r2SCAN meta-GGA predicts that TaWMoMn in F-43m has a number of 5d electrons per tantalum atom in filled states of 3.9, a DOS-weighted average of E − EF over occupied Ta 5d states of -2.89 eV, a number of 5d electrons per tungsten atom in filled states of 4.8, a DOS-weighted average of E − EF over occupied W 5d states of -3.06 eV, a number of 4d electrons per molybdenum atom in filled states of 5.4 and a DOS-weighted average of E − EF over occupied Mo 4d states of -2.86 eV.